Computed values

the gas-phase reaction SiI3OCH(CH2N(CH3)2)(CH3) → CH3N(CH3)CH2CHCH2 + SiI3OH by rev-vdW-DF2//PBE0-D3(BJ) (remark: not checked against measurements) => reaction enthalpy Δ$_{r}$H at T = 298 K 74.1 kJ/mol
dissociation of adsorbed MoO(NH)(OH) into adsorbed MoO$_{2}$(NH) and H on Mo/N-terminated β-Mo$_{2}$N(001) by harmonic transition-state theory on RPBE//rev-vdW-DF2 (remark: the program warned about an electronic state) => log10 of the forward rate constant in s⁻¹ at 200 °C 6.1, log10 of the forward rate constant in s⁻¹ at 300 °C 7.3, log10 of the forward rate constant in s⁻¹ at 400 °C 8.2, common logarithm of the rate constant of the back reaction in s⁻¹ per site, at 300 °C and unit coverages 1.4
β-Ga$_{2}$O$_{3}$ [C2/m], 3-fold O site, two of its bonds to octahedral Ga by PBEsol => minimum principal value of the onsite force-constant tensor Φ$_{ii}$ of the oxygen atom 5.6 eV/Å², intermediate principal on-site spring constant k$_{mid}$ of oxygen 13.9 eV/Å², on-site force constant of O along the stiffest direction 25.0 eV/Å²
4H-SiC [P63mc], Al on C's site, in its lowest form at each charge by DD-r²SCAN (remark: the same atoms are lower as another defect; not checked against measurements) => relaxation volume of the defect with charge 0 18.5 Å^3, dE_f/dε for biaxial strain in the (001) plane, tension positive, q = 0 -436 meV/%, dE_f/dε for uniaxial stress ∥ [100] (ε > 0 in tension, q = 0, min. over orientations) -231 meV/%, strain derivative of the defect formation energy for uniaxial stress along [100] (tensile strain positive), charge state 0, maximum over defect orientations -145 meV/%
atom of chlorine replacing scandium at the coincidence interface joining the (111) face of Al$_{3}$Sc to the (0001) face of titanium, 1 solute per 0.87 nm², 1:4 surface unit cell match, twist angle 0°, Ti strain -1.6% and -1.6% by RPBE (remark: the same calculation in r2SCAN missed its lab check; an idealized interface, with no sites tried inside the Ti; the conductor would break within itself first) => solute-induced change in the work of separation per solute atom in the Rice-Wang model, solute on the Ti side after fracture (negative = embrittling) -1.47 eV
NiSi$_{2}$, close-packed B-type step (triangular microfacet) on the (111) surface, fluorite structure, unreconstructed, terrace ending in a whole Si-Ni-Si layer, one layer high, from the vicinal (110) surface with terraces 4.4 Å wide, second lowest-energy edge termination in PBEsol at midway chemical potentials, whose least coordinated atom is Ni with 4 neighbours, with 1 fewer Si atom per period than the crystal and its terraces would have by r²SCAN+rVV10 on rescaled PBEsol geometries (remark: this method missed its lab check) => step energy per repeat unit at the midpoint of the pure-element chemical potential limits 1292 meV, formation energy per unit length of step edge (chemical potentials centered between the pure-element bounds) 340.0 meV/Å, step formation energy per period in the Ni-rich limit (μ_Ni of pure Ni) 1021 meV, step formation energy per period in the Si-rich limit (μ_Si of pure Si) 1564 meV
diamond cubic Si [Fd$\bar{3}$m], vanadium at a substitutional site, M$_{tot}$ = 1 μ_B at q = 0, M$_{tot}$ = 2 μ_B at q = -1 by DD-r²SCAN (remark: the spin is unsure; such values missed their lab check) => vertical emission energy for radiative capture of an electron by the defect in charge state 0 0.89 eV, optical ionization energy (vertical) for electron detrapping from charge -1 0.96 eV, vertical transition energy for radiative hole capture, initial charge state -1 0.18 eV, vertical photoionisation energy for hole release from charge state 0 0.25 eV
GaP [F-43m], antiphase boundary on (110), after sliding sideways from the ideal structure, under 2% tensile biaxial strain in the plane by r2SCAN => excess volume per unit fault area, ΔV/A 0.024 angstrom
baddeleyite-type (P21/c) HfO$_{2}$ with 12.5% W substitution and 6.25% charge-compensating vacancies, both as a share of cation sites, σ = 0, single SQS configuration, Hf$_{26}$W$_{4}$O$_{64}$ by r2SCAN => mean static relative permittivity at constant strain 18.4, minimum principal value of the static relative permittivity tensor at fixed strain 15.8, intermediate principal low-frequency dielectric constant at constant strain, ionic plus electronic 19.2, largest principal static relative permittivity ε^S 20.2
transition state for gas-phase oxidative addition of SiH4 to RhCl3 to give RhH(SiH3)Cl3, singlet channel, step 2 out of 2 by ωB97X-D3(BJ) => magnitude of the imaginary wavenumber 95 cm⁻¹, Rh–H bond length (additional bond between the reactants) 1.89 angstrom, Mayer bond order of the additional Rh–H bond between the two reactants 0.24, Hirshfeld fragment charge (first reactant) -0.29 e
hydroxylated α-Al2O3(0001), with 15.3 bridging OH per nm², band of the bend of OH bonded to two Al (the 2nd highest in wavenumber of 4 such; 2 modes per cell) at the reacting site before the step O-H* + SiMe3Cl → O-SiMe3* + HCl, 1.4 nm² cell by rev-vdW-DF2 (remark: such values missed their lab check in r2SCAN+rVV10) => intensity-weighted ⟨ν̃_harm⟩ 897 cm⁻¹
TiO$_{2}$:Al,Ta (rutile, 1 Al_Ti + 1 Ta_Ti in 8 f.u.), lowest-energy ordering found, (110) film commensurate with its SnO$_{2}$ substrate, monoclinic Cm, ideal rutile axes chosen so that a ≤ b, single domain, mechanically clamped response at 0 K by LDA (remark: the same calculation in r2SCAN+rVV10 missed its lab check; a very soft mode makes the permittivity uncertain normal to the film; functionals give different space groups; for one orientation of the dopants; the cell is polar, so this may be a frozen ferroelectric's response; undoped rutile TiO2 comes out much too soft) => minimum principal static relative permittivity 37.0, second-largest eigenvalue of the total (electronic + ionic) dielectric tensor 78.2, largest principal zero-frequency dielectric constant 116
Al–N bond rupture by aqueous HF attack on the [Al(OH)$_{3}$–NH$_{2}$]⁻ cluster used to model AlN in alkali, explicit solvation by 3 further H2O, 1 mol dm⁻³ etchant, mechanism in which the metal first coordinates the new ligand by ωB97M-V/SMD//B3LYP-D4 (remark: this method missed its lab check; the change with temperature is unreliable; the metal has fewer neighbors than in many solids, so may react far more easily than its film; the metal may hold too few waters; ωB97M-V's barriers on metals are below measured ones) => Δ‡G at 80 °C (greatest increase from the reactants or any preceding local minimum) 10.7 kJ/mol, log10 of the pseudo-first-order Eyring rate constant per bond in s⁻¹ at 80 °C and 1 mol/L etchant 11.3
Dy-doped wurtzite AlN with Dy on 8.33% of cation sites, zero stress, single Al$_{44}$Dy$_{4}$N$_{48}$ SQS, homogeneous polarization switching via the nonpolar h-BN-like phase by PBEsol (remark: the same calculation in r2SCAN+rVV10 missed its lab check; real films switch at far lower fields) => intrinsic switching field from the maximum slope of the energy path, forward 24.5 MV/cm, intrinsic switching field from the maximum slope of the energy path, backward 24.8 MV/cm
bare Mo(110), C atom (bonded to 2 H and 2 C; one of 2 alike) of intact adsorbed BuSH, coverage 0.89 per nm² by r²SCAN ΔSCF on r²SCAN+rVV10 geometries (remark: its lab check passed, but had no case like this; at best metastable, as a reacted form is lower; the hole is probably overscreened in this small cell; a charge-transfer final state, so the main line may lie higher) => C 1s BE (vs. E$_{F}$, one-point calibration to experiment) 285.18 eV
vacuum-separated ZrO$_{2}$ (011) slab containing 8 cation planes and constructed from the non-centrosymmetric orthorhombic structure (space group Pca2_1), polar axis ∥ c, 1×2 cell (76 Å²), F⁻ added on the (+) face and O→F substitution on the (−) face, 3 each per cell by one-shot HSE06 on r²SCAN+rVV10 orbitals and geometries (remark: not checked against measurements; includes the effect of the field from its faces' net charge; it may have no barrier to the lower form; only metastable) => slab excess energy over the bulk crystal and isolated HF and H$_{2}$O at 0 K, divided by the combined area of both faces 0.608 J/m2, relative energy (references: monoclinic P21/c bulk, free HF and free H$_{2}$O, 0 K) 241.9 meV per cation